Computed values

At the ωB97X-D3(BJ) level, gaseous Mo(Me-amd)2⁻ (doublet, rearranged, anion of: bis(N,N'-dimethylacetamidinato)molybdenum) (remark: the ion is at best metastable) shows a minimum internuclear distance r_min(Mo–N) of 2.051 angstrom. At the PBE0-D3(BJ) level, gaseous Mo(NtBu)2H(NMe2) shows a smallest Mo-N interatomic distance, central atom to ligand of 1.734 angstrom, a r_max(Mo–N), central atom to ligand of 1.945 angstrom, an interatomic distance between the central molybdenum atom and the hydrogen atom of the ligand of 1.716 angstrom, an intrinsic atomic orbital (IAO) charge of the central Mo atom of 1.23 e and a Bader charge of the central Mo atom of 2.12 e. According to ωB97X-D3(BJ), gaseous Mo(NtBu)2(NH2)⁻ (singlet, anion of: amidobis(tert-butylimido)molybdenum) has a shortest Mo–N bond length (central atom to ligand) of 1.755 angstrom, a maximum centre-to-ligand Mo–N distance of 2.000 angstrom, a minimum bond angle θ(N–Mo–N) of 118 degrees and a widest N–Mo–N angle of 121 degrees. According to PBE0-D3(BJ), gaseous Mo(NEt2)5 has a smallest Mo-N interatomic distance, central atom to ligand of 1.947 angstrom, a r_max(Mo–N), central atom to ligand of 2.047 angstrom, an intrinsic atomic orbital (IAO) charge of the central Mo atom of 1.40 e and a Bader charge of the central Mo atom of 2.22 e.